Simulation summary

compound & case & functional & TS bond length of the new Al-O bond [angstrom] & TS bond length of the new C-Ti bond [angstrom] & saddle-point distance R(Al···C) of the bond broken in the reaction [angstrom] \\
\hline
clean anatase TiO2(101) & reaction AlMe3 → AlMe2* + Me* (dissociative adsorption), computational cell spanning 1.16 nm^2 & r2SCAN+rVV10 & 1.75 & 2.13 & 2.87 \\